Simulation summary

At the HSE level, NbZr₂C₂ (Immm) shows an elastic Debye temperature of 537.5 K.